At the r2SCAN+rVV10 level, polar orthorhombic (Pca21) Hf0.5Zr0.5O2 with N on 3.12% of the anion sites and compensating vacancies on 1.56% of the O sites ((111) film at +2% biaxial strain, one quasi-random Hf16Zr16O61N2 cell, uniform polarization reversal with the polar and spacer layers swapping roles) (remark: not checked against measurements) shows an energy barrier for polarization reversal of 43.6 meV per formula unit, an energy difference between the reversed and initial states at fixed dopant positions of 26.7 meV per formula unit, a half the switched polarization along c of 45.0 μC/cm2 and a spontaneous polarization along the film normal of 25.6 μC/cm2.

At the LAK on r2SCAN geometries level, a Zn atom (bonded to 4 O; 3.52 Å from the defect) at interstitial H (charge +1; as a hydroxyl; nearest metals Zn at 2.2 Å, Zn at 2.4 Å, Ga at 2.4 Å, In at 2.7 Å and Zn at 2.8 Å) in amorphous indium gallium zinc oxide with an atomic ratio of In:Ga:Zn = 1:3:6 (remark: such values missed their lab check; a learned potential made the glass) shows a ⁶⁷Zn quadrupole coupling constant (C_Q) of -30.6 MHz.

According to rev-vdW-DF2, an ordered monolayer of the alcohol C10H5F17O (R-OH → RO* + H*, R = 1H,1H,2H,2H-perfluorodecyl, H* on a surface anion) on bare rutile GeO2(110) (areal density 2.8 nm⁻², 1-molecule supercell) (remark: this kind of calculation missed its lab check; sensitive to the slab's thickness; such changes were mostly too negative) has a work function change upon coating (vacuum level shift, no band bending) of -0.10 eV.

At the r2SCAN+rVV10 level, the etch step (*O)SiF3 + HF(g) → *OH + SiF4(g) (HF breaking the last Si-O back bond; once the site has reacted with 2 HF) on a-SiO2 slab carrying 1.4 free OH per nm² of surface (at the Si atom initially coordinated to three F at 1.56, 1.57 and 1.58 Å and one O at 1.59 Å, breaking the 1.59 Å bond, 1.45 nm² supercell) (remark: one patch of a glass that a learned potential made; one site of one small amorphous model; the surface is metastable, as it has a lower form; charges from the smooth valence density) shows a partial charge (Bader) on the reacting oxygen at the transition state of -1.56 e, a partial charge (Bader) on the reacting silicon at the transition state of 3.30 e, a partial charge (Bader) on the reacting fluorine at the transition state of -0.78 e and a partial charge (Bader) on the reacting hydrogen at the transition state of 0.70 e.

At the HISS level, a Si vacancy decorated with 3 H atoms near the interface of Si2N2O on Si(001) (3.5 Å on the silicon side of interface no. 1) (remark: one site in one model; a broken-symmetry spin state; an unsure charge correction; not checked against measurements) shows a −ΔE for the capture of 3 free H atoms, with q = +1 before and after capture of 11.63 eV, an E_b(3 H), free-atom reference, positive if bound, E_F at E_V(Si) of 11.91 eV and a dissociation energy into 3 free H atoms, Fermi level at midgap of Si of 11.07 eV.

According to ωB97M-V//ωB97X-D3(BJ), gaseous Mo(CH3O)2Cl2 (remark: the singlet is spin-contaminated, so the true gap may be twice this) has a spin-state splitting (singlet minus triplet) of 35.6 kJ/mol.

At the G₀W₀@r2SCAN + r2SCAN relaxation energies level, palladium at an interstitial site (Pd_i) in HZO [#2] (ordered phase of the alloy) (remark: a lower state may be missing; less sure for a partly filled d or f shell; an unsure finite-size correction; the host's gap may be too narrow; a doubtful quasiparticle; not converged with the cell's size; not checked against measurements) shows a (3+/2+) defect level above the top of the valence band of 0.00 eV.

According to harmonic transition-state theory on r2SCAN+rVV10//rev-vdW-DF2, AlClI* → AlI* + Cl* on the Al-terminated D0₂₃ ZrAl3(110) surface (remark: the same calculation in rev-vdW-DF2 missed its lab check on barriers) has a log10(k_f/s⁻¹) at 200 °C of 8.7, a log10(k_f/s⁻¹) at 300 °C of 9.4, a log10(k_f/s⁻¹) at 400 °C of 9.9 and a log₁₀(k_−1/s⁻¹), reverse step, per site with θ = 1 for each reacting adsorbate, T = 300 °C of 10.2.

At the r2SCAN+rVV10 level, the reaction Zr* + 4 F* + PEt3(g) → Zr vacancy + ZrF4(PEt3)(g) at a top Zr atom (originally bonded to 6 F) on β-ZrF4(100) (1.54 nm² cell) (remark: not checked against measurements) shows an overall reaction energy per atom removed of 2.46 eV.

According to HSE06, In on Hf's site next to In on Hf's site in monoclinic HfO2 [P21/c] (charge -1, spin 1/2, about C1 symmetry, nucleus: Hf with 7 O at 2.04 to 2.22 Å, 2.12 Å from the atom with the most spin) (remark: this charge is never the stable one) has an integrated spin magnetization in the atom's Voronoi volume of -0.013 electrons, a N_s↑ − N_s↓ in the atom's PAW sphere of -0.001 electrons, a p contribution to the site's PAW-sphere spin magnetisation of -0.001 electrons and an atomic d spin population ρ_d (PAW sphere) of -0.014 electrons.

At the DD-RSH-CAM level, a gold dopant on a scandium site (Au_Sc) in Al7ScN8 [#8] (ordered phase of the alloy) shows a nearest-neighbor Au-N distance (charge state -1) of 2.12 Å, an off-centre displacement of the Au atom at charge -1 of 0.26 Å, a nearest-neighbor Au-N distance (charge state -2) of 2.16 Å and an off-centre displacement of the Au atom at charge -2 of 0.32 Å.

At the LAK ΔSCF on r2SCAN geometries level, a Zn atom (neighbours O at 1.89, 1.95, 2.03 and 2.08 Å; nearest metal Ga at 2.99 Å; 3.84 Å from the defect) at interstitial H (charge +1; as a hydroxyl; nearest metals Ga at 2.3 Å, Zn at 2.3 Å, Ga at 2.7 Å, Ga at 3.0 Å and Ga at 3.6 Å) in amorphous Ga-Zn oxide (Ga:Zn = 5:1) (remark: not checked against measurements; a learned potential made the glass; without the cell's charged background, about 0.2 eV higher per unit of positive charge) shows a Zn 2p chemical shift in binding energy, referenced to the average of all Zn sites in the defect-free film of -0.05 eV.